Calculated properties

r2SCAN meta-GGA predicts that Rh5V (space group Amm2) has a theoretical VBM–CBM gap of 0.00 eV.
GGA-PBEsol predicts that the (10-10) surface of Hf2Zr3N4 (space group P-3m1) (8.3 Å film) has a vacuum work function of 3.68 eV.